glassy InGaZnO₄, O atom (bonded to 2 In, 1 Ga and 1 Zn; to 1 In, 1 Ga and 1 Zn without the defect; 2.21 Å from the defect) at an O vacancy (charge +2; the missing O was bonded to 1 In, 2 Ga and 1 Zn; nearest metals Ga at 2.2 Å, Ga at 2.2 Å, In at 2.3 Å, Zn at 2.7 Å and In at 3.3 Å) by DFT (r2SCAN) (remark: not checked against measurements; a learned potential made the glass; without the cell's charged background, about 0.2 eV higher per unit of positive charge; with the core hole its sign may differ) → initial-state O 1s binding-energy shift (relative to its element's mean in the defect-free film) 0.44 eV, initial-state O 1s binding-energy shift (relative to the same atom without the defect) 0.43 eV